First-principles data

Compound, Symmetry, Theory, Remark, Static ε_r
CoPTe, "P2_13, no. 198", GGA-PBEsol, doubtful, 40.7
LuScB2O6, "R-3, no. 148", GGA-PBEsol, -, 13.5
Mg2AlGa3S4Se4, "P1, no. 1", GGA-PBEsol, -, 8.8
CsKPdH6, "F-43m, no. 216", GGA-PBEsol, -, 6.8
CsUO3Br, P21/m, r²SCAN, -, 9.6
Mg6ZnO7, I4/mmm, GGA-PBEsol, -, 11.4
Ca2Hf3O8, "C2/m, no. 12", GGA-PBEsol, -, 15.1
K3RbCdP2, R3m, GGA-PBEsol, doubtful, 8.5
Li2HOCl, "P4mm, no. 99", DFT-LDA, -, 8.5
AgAlSTe, "Cc, no. 9", GGA-PBEsol, doubtful, 10.0
Cd5ZnS2Se4, P31m, GGA-PBEsol, doubtful, 10.6
ordered Sn1.5Si1.5N4, "Cc, no. 9", GGA-PBEsol, -, 13.1
Rb2MgSnTe4, "I-42m, no. 121", GGA-PBEsol, doubtful, 10.3
LiSrP, "Pnma, no. 62", GGA-PBEsol, doubtful, 19.0
LiAgAlGaS4, "I-4, no. 82", GGA-PBEsol, -, 8.1
CaGaI3, "C2/m, no. 12", GGA-PBEsol, -, 10.9